DFT results

Na2TlPS4 (I-42m, no. 121), neutral phosphorus-on-sodium antisite defect, 32-atom supercell, referenced to the pure elements / SevenNet-l3i5 (machine-learned potential) / defect formation energy 3.7 eV
Ti4VCrN6 (C2/m, no. 12), neutral titanium vacancy (site 2 of 2), 24-atom supercell, referenced to the pure elements / DFT-r2SCAN (remark: doubtful) / defect formation energy 3.2 eV
IrCu2Al3 (P4/mmm, no. 123), neutral nitrogen in an interstitial position, 24-atom supercell, referenced to the pure elements / PET-OMat-S (machine-learned potential) / defect formation energy 0.8 eV
Ca4Cu3Zn (Pmm2, no. 25), neutral zinc vacancy, 32-atom supercell, referenced to the pure elements / DFT-r2SCAN / defect formation energy 0.9 eV